Calculated properties

formula, symmetry, method, result
monoclinic Br₃CF₃Ge, "C2/m, monoclinic", r²SCAN+D3(BJ), electron effective mass 1.78 m_e
monoclinic S₄Te₂Zr₃, "C2/m, monoclinic", optB86b-vdW, average DOS within approximately ±0.2 eV of the Fermi level 0.173 states/eV per atom